DFT results

At the scalar-relativistic LDA level, an isolated neutral Cl–Ru atom pair (lowest-energy electronic solution found, head-on encounter, energy as ECM) (remark: not checked against measurements) shows a distance of closest approach at 1 eV of 1.614 angstrom, a distance of closest approach at 3 eV of 1.559 angstrom, a distance of closest approach at 10 eV of 1.429 angstrom, a distance of closest approach at 30 eV of 1.242 angstrom, a distance of closest approach at 100 eV of 1.004 angstrom and a distance of closest approach at 300 eV of 0.790 angstrom.
According to B2GP-PLYP-D3(BJ)//ωB97X-D3(BJ), the gas-phase ion-pair formation e⁻ + GeBr4 → GeBr3⁺ + Br⁻ + e⁻ (remark: not checked against measurements) has a 0 K thermochemical threshold energy of 7.89 eV.